Calculated properties

When the gallium–fluorine complex (Ga_Al–F_O) in corundum (aluminium oxide) (charge 0, spin 1/2, about C1 symmetry, nucleus: O with 3 Al at 1.82 to 1.92 Å and 1 Ga at 1.94 Å, 1.94 Å from the atom with the most spin) is calculated with HSE06 (remark: this charge is never the stable one), the isotropic ¹⁷O hyperfine constant A_iso is -119 MHz, the anisotropic ¹⁷O hyperfine coupling constant b (A∥ = a + 2b) is -14.5 MHz, the ¹⁷O nuclear quadrupole coupling e²Qq/h is 2.06 MHz, the asymmetry parameter η is 0.82, the site spin magnetisation (Voronoi-cell integration) is 0.093 electrons and the atomic s spin population ρ_s (PAW sphere) is 0.013 electrons.
When the zirconium–lutetium complex (Zr_Hf–Lu_Hf) in monoclinic hafnium dioxide (charge 0, spin 1/2, about C1 symmetry, nucleus: O with 3 Hf at 2.04 to 2.20 Å, 2.69 Å from the atom with the most spin) is calculated with HSE06, the isotropic ¹⁷O hyperfine constant A_iso is -11.7 MHz, the anisotropic ¹⁷O hyperfine coupling constant b (A∥ = a + 2b) is -10.9 MHz, the ¹⁷O nuclear quadrupole coupling e²Qq/h is -1.69 MHz, the asymmetry parameter η is 0.86, the site spin magnetisation (Voronoi-cell integration) is 0.062 electrons and the atomic s spin population ρ_s (PAW sphere) is 0.002 electrons.
We ran r2SCAN on HSE06 geometries on the zinc–titanium complex (Zn_Ga–Ti_Ga) in monoclinic gallia (charge +1, spin 1/2, on the Ga site with 4 O at a mean 1.84 Å and the Ga site with 6 O at a mean 2.00 Å, about C1 symmetry, nucleus: O with 2 Ga at 1.91 to 2.04 Å and 1 Zn at 1.99 Å, with the most spin) (remark: in a test radical the isotropic part was over 25% off the all-electron value) and found that its isotropic ¹⁷O hyperfine constant A_iso is -96.1 MHz and its anisotropic ¹⁷O hyperfine coupling constant b (A∥ = a + 2b) is -98.3 MHz.
We ran r2SCAN on HSE06 geometries on the yttrium–carbon complex (Y_Zr–C_O) in m-zirconium oxide (charge 0, spin 1/2, on the O site with 3 Zr at a mean 2.09 Å, about C1 symmetry, nucleus: O with 3 Zr at 2.07 to 2.10 Å, 2.77 Å from the atom with the most spin) (remark: in a test radical the isotropic part was over 25% off the all-electron value) and found that its isotropic ¹⁷O hyperfine constant A_iso is -14.3 MHz and its anisotropic ¹⁷O hyperfine coupling constant b (A∥ = a + 2b) is -4.55 MHz.
When the vacancy–magnesium complex (Va_O–Mg_Hf) in ordered Hf0.5Zr0.5O2 (#7) (polar orthorhombic phase, Hf and Zr in alternate (001) planes, charge -1, spin 1/2, on the O site with 2 Hf and 1 Zr at a mean 2.11 Å, about C1 symmetry, nucleus: O with 1 Hf at 2.07 Å and 2 Zr at 2.07 to 2.17 Å, 4.21 Å from the atom with the most spin) is calculated with HSE06, the isotropic ¹⁷O hyperfine constant A_iso is -13.3 MHz, the anisotropic ¹⁷O hyperfine coupling constant b (A∥ = a + 2b) is -1.81 MHz, the ¹⁷O nuclear quadrupole coupling e²Qq/h is -1.18 MHz, the asymmetry parameter η is 0.65, the site spin magnetisation (Voronoi-cell integration) is 0.028 electrons and the atomic s spin population ρ_s (PAW sphere) is 0.002 electrons.